Compound; Symmetry; Case; Theory; Remark; Result
Cu2CdSnSe2S2; C2; S vacancy, in the growth that favours it most; r²SCAN with HSE06 band edges; further charges may be stable; formation energy with Fermi level in mid gap 0.96 eV
GaY3C; No. 221; (100) facet, outermost layer YGa, subsurface Y2C; r2SCAN; -; work function 2.85 eV
WSc6O12; No. 148; Mg incorporated on the Sc sublattice; HSE06; -; "transition level above valence band (+2/+1) 0.75 eV; transition level below conduction band (+2/+1) 3.91 eV; transition level above valence band (+1/-1) 1.11 eV; transition level below conduction band (+1/-1) 3.55 eV"
Rb2WO4; C2/m; (001) surface, ending in 2 O over W; r2SCAN; -; surface energy 0.31 J/m²
beta-Ga2O3; -; N incorporated on the O sublattice neighboring Si incorporated on the Ga sublattice; r2SCAN; -; "binding energy (positive if they attract) (N_O(+1) + Si_Ga(+1) → N_O–Si_Ga(+2)) -0.75 eV; binding energy (positive if they attract) (N_O(0) + Si_Ga(+1) → N_O–Si_Ga(+1)) -0.08 eV; binding energy (positive if they attract) (N_O(-1) + Si_Ga(+1) → N_O–Si_Ga(0)) 0.49 eV"
Ag2TeO3; No. 14; Sb incorporated on the Te sublattice; r²SCAN with HSE06 band edges; -; "unpaired electrons (charge 0) 1; unpaired electrons (charge -1) 0.00"
Ga2MgSiAs4; No. 121; Al incorporated on the Mg sublattice; r²SCAN with HSE06 band edges; -; "transition level above valence band (+1/0) 1.54 eV; transition level below conduction band (+1/0) 0.01 eV"
L10 IrMn; No. 123; isolated Te impurity; r2SCAN; it replaces Ir; "heat of solution at saturation 1.84 eV; change of volume 10.2 Å³ per solute atom"
MgHg2Se3; Imm2; Li on Mg's site; DD-RSH-CAM; -; "transition level above valence band (0/-1) 0.03 eV; transition level below conduction band (0/-1) 1.30 eV"
CuGd2RbSe4; No. 63; (100) facet, outermost layer CuGd2RbSe4, subsurface CuGd2RbSe4, from the bulk band edges; r²SCAN+rVV10; -; ionization potential 4.48 eV
C9H10N4S2; No. 2; H vacancy, site 2i at 0.13 0.06 0.0, in equilibrium with the phases into which the crystal would decompose; r²SCAN+rVV10 with HSE06 band edges; further charges may be stable; "formation energy with Fermi level at valence band top (charge 0) 1.13 eV; formation energy with Fermi level at valence band top (charge -1) 4.09 eV"
sulvanite-type TaCu3S4; -; Cu self-interstitial; r²SCAN with HSE06 band edges; further charges may be stable; "unpaired electrons (charge +1) 0.00; unpaired electrons (charge 0) 1"
Na14Mg2Te9; P-3; Mg on Na's site, site 2c at 0 0 0.25; DD-RSH-CAM; further charges may be stable; "transition level above valence band (+1/0) 3.92 eV; transition level below conduction band (+1/0) 0.11 eV"
AlAg3Ca3; No. 12; (20-1) facet, outermost layer Ca, subsurface Ca and Ag; r2SCAN; -; tensile surface stress averaged over directions 0.4 N/m
hexagonal InSc3; No. 194; (10-11) facet, outermost layer 2 Sc, subsurface ScIn; r2SCAN; -; work function 3.25 eV
ScAgBaS3; No. 62; Ag vacancy, in the growth that favours it most; r²SCAN with HSE06 band edges; further charges may be stable; formation energy with Fermi level in mid gap -0.06 eV
SrCu2(BO3)2; I-42m; (103) surface, ending in SrCu2(BO3)2 over O, from the bulk band edges; HSE06; -; ionization potential 5.74 eV
CdSiAsP; Cc; P vacancy; r²SCAN with HSE06 band edges; further charges may be stable; "zero phonon line (electron capture at charge 0) 1.18 eV; relaxation energy (electron capture at charge 0) 0.33 eV; emission peak if radiative (electron capture at charge 0) 0.86 eV; emission width at 300 K (electron capture at charge 0) 0.32 eV"
AlIn2SbSe6; No. 15; -; r²SCAN+rVV10; -; "exfoliation energy 13.3 meV/Å²; exfoliation energy 63 meV/atom; exfoliation energy from a better stacking 14.1 meV/Å²"
PdNa2O2; No. 71; Na on the Pd site; HSE06; -; "transition level above valence band (0/-1) 0.75 eV; transition level below conduction band (0/-1) 2.36 eV"
AuCuSe4; No. 11; (100) facet, outermost layer Cu, subsurface Se, from the bulk band edges; HSE06; -; electron affinity 4.39 eV
Co2Mn3O8; Pmn21; (100) surface, ending in O over O (out of MnO), Mn (out of MnO) and Co2MnO4; r²SCAN+U; -; outer atoms move out from slab middle (O) -0.10 Å
BaCu2Se2; Pnma; N on Se's site, site 4c at 0.34 0.25 0.46, in the growth that favours it most; r²SCAN with HSE06 band edges; further charges may be stable; formation energy with Fermi level in mid gap 3.34 eV
BaGeF6; No. 166; (01-12) facet, outermost layer F, subsurface 2 F, from the bulk band edges; HSE06; -; electron affinity 2.00 eV